Calculated properties

PBE gives NaBiHf2O6 (space group P4mm) (remark: doubtful) a directional harmonic mean hole mass ⟨1/mh*⟩⁻¹ of 1.914 m0.
LDA gives orthorhombic ordered Ga0.75Al0.25As0.75Sb0.25 (space group No. 25) a directional harmonic mean hole mass ⟨1/mh*⟩⁻¹ of 0.084 m0, a shear modulus (VRH average) of 40.36 GPa and a VRH Young's modulus of 101.3 GPa.
r²SCAN gives Cs3ScCl6 (space group Fm-3m) (remark: doubtful) a directional harmonic mean hole mass ⟨1/mh*⟩⁻¹ of 3.648 m0.
r²SCAN predicts that tetragonal ordered Ge0.5Si2.5N4 (space group No. 82) (under biaxial strain of +1% in the (110) plane) (remark: doubtful) has a directional harmonic mean hole mass ⟨1/mh*⟩⁻¹ of 1.367 m0.
AM05 predicts that Cd4SSe2Te (space group Cm) (-3% uniaxial strain along [010], other dimensions held) has a directional harmonic mean hole mass ⟨1/mh*⟩⁻¹ of 0.172 m0.
PBEsol+D3(BJ) predicts that cubic LaAlO3 (space group Pm-3m) (-0.8% biaxial strain in the (001) plane) (remark: doubtful) has a directional harmonic mean hole mass ⟨1/mh*⟩⁻¹ of 0.871 m0.
LDA gives orthorhombic AlB3N3As (space group No. 25) a directional harmonic mean hole mass ⟨1/mh*⟩⁻¹ of 0.409 m0.
r²SCAN predicts that tetragonal AgLi5O2S (space group No. 123) (+0.75% [100] uniaxial strain) has a directional harmonic mean hole mass ⟨1/mh*⟩⁻¹ of 1.157 m0.
PBE predicts that ZrTiO4 (space group Pmn21) (-0.5% biaxial strain in the (001) plane) has a directional harmonic mean hole mass ⟨1/mh*⟩⁻¹ of 2.147 m0, a strain energy of 0.598 meV per atom and an average in-plane stress (σxx + σyy)/2 (tensile > 0) of -1.428 GPa.
PBEsol predicts that orthorhombic yttrium scandium gallium nitride YSc2Ga2N5 (space group No. 71) has a directional harmonic mean hole mass ⟨1/mh*⟩⁻¹ of 0.398 m0.
PBEsol predicts that monoclinic ZnSc2SiO6 (space group No. 14) (+2.25% shear, axes [100] and [010]) (remark: doubtful) has a directional harmonic mean hole mass ⟨1/mh*⟩⁻¹ of 3.034 m0.
PBE predicts that Sn3SiO8 (space group P2) (+2% uniaxial strain along [100]) (remark: doubtful) has a directional harmonic mean hole mass ⟨1/mh*⟩⁻¹ of 2.194 m0.
PBEsol gives monoclinic Cs2PNO6 (space group No. 6) (under biaxial strain of -2% in the (100) plane) (remark: doubtful) a directional harmonic mean hole mass ⟨1/mh*⟩⁻¹ of 9.301 m0.
PBE gives rhombohedral Rb2TeCl3Br3 (space group No. 160) (+4.5% [11-20] uniaxial strain) a directional harmonic mean hole mass ⟨1/mh*⟩⁻¹ of 1.679 m0.
LDA gives rhombohedral lead magnesium sulfide PbMgS2 (space group No. 160) a directional harmonic mean hole mass ⟨1/mh*⟩⁻¹ of 0.699 m0.
PBE predicts that trigonal MgGe3Zn2O6 (space group No. 156) has a directional harmonic mean hole mass ⟨1/mh*⟩⁻¹ of 0.955 m0.
PBE gives cubic sodium lithium selenide NaLiSe (space group No. 216) (under biaxial strain of -1.5% in the (001) plane) a directional harmonic mean hole mass ⟨1/mh*⟩⁻¹ of 0.699 m0, a strain energy of 2.006 meV per atom and an average in-plane stress (σxx + σyy)/2 (tensile > 0) of -0.911 GPa.
revPBE gives rhombohedral LaSb5O12 (space group No. 166) (+2.4% biaxial strain in (0001), no Poisson relaxation) (remark: doubtful) a directional harmonic mean hole mass ⟨1/mh*⟩⁻¹ of 2.779 m0.
LDA predicts that monoclinic ordered GeSe0.25S0.75 (space group No. 6) has a directional harmonic mean hole mass ⟨1/mh*⟩⁻¹ of 0.441 m0.
r²SCAN gives rhombohedral ordered RuGe0.25Si0.75 (space group No. 146) (remark: doubtful: the gap is so narrow that the bands may be inverted) a directional harmonic mean hole mass ⟨1/mh*⟩⁻¹ of 1.337 m0.
LDA+U gives tetragonal ordered PbTi0.5Hf0.5O3 (space group No. 123) (under 2 GPa) a directional harmonic mean hole mass ⟨1/mh*⟩⁻¹ of 0.429 m0.
PBE gives monoclinic CdLi2SiO4 (space group No. 12) a directional harmonic mean hole mass ⟨1/mh*⟩⁻¹ of 1.296 m0.
PBE predicts that beta-NaFeO2-type ZnGeN2 (under biaxial strain of -3% in the (001) plane) has a directional harmonic mean hole mass ⟨1/mh*⟩⁻¹ of 0.494 m0.
LDA predicts that orthorhombic ordered Ba0.5Sr0.5ZrO3 (space group No. 44) (under 20 GPa) (remark: doubtful) has a directional harmonic mean hole mass ⟨1/mh*⟩⁻¹ of 5.865 m0.
PBEsol predicts that Cd2SeS (space group Pmn21) (remark: doubtful) has a directional harmonic mean hole mass ⟨1/mh*⟩⁻¹ of 0.186 m0.
PBEsol gives orthorhombic lutetium tantalum oxide Lu3TaO7 (space group No. 20) a directional harmonic mean hole mass ⟨1/mh*⟩⁻¹ of 1.728 m0.
PBE gives monoclinic Zn2As2O7 (space group No. 12) a directional harmonic mean hole mass ⟨1/mh*⟩⁻¹ of 1.663 m0.
GLLB-SC predicts that SiO2 (space group Ama2) (-1% biaxial strain in the (100) plane) (remark: doubtful) has a directional harmonic mean hole mass ⟨1/mh*⟩⁻¹ of 4.974 m0.
WC gives orthorhombic ZrGe3O8 (space group No. 21) (remark: doubtful) a directional harmonic mean hole mass ⟨1/mh*⟩⁻¹ of 2.855 m0.
PBE gives trigonal ordered ZrSnS3.5Se0.5 (space group No. 156) (under 0.5 GPa) a directional harmonic mean hole mass ⟨1/mh*⟩⁻¹ of 0.276 m0.
PBE predicts that trigonal ordered Mg0.25Cd0.75S0.5Se0.5 (space group No. 156) has a directional harmonic mean hole mass ⟨1/mh*⟩⁻¹ of 0.358 m0.
vdW-DF-cx gives delafossite InCuO2 (remark: doubtful) a directional harmonic mean hole mass ⟨1/mh*⟩⁻¹ of 3.207 m0.